DFT results

La2RuPt3Ge4 (P-4m2)
functional: r2SCAN meta-GGA
DOS at the Fermi level: 0.36 per eV per atom